Simulation summary

r2SCAN with semicore states predicts that an O atom (bonded to 1 In, 1 Ga and 1 Zn at 1.79 to 2.06 Å) in melt-quenched amorphous InGaZnO<sub>4</sub> (quench rate 270 K/ps) (melt-quench model no. 8, without defects) (remark: such values missed their lab check; a learned potential made the glass) has a C_Q(¹⁷O) of 5.65 MHz.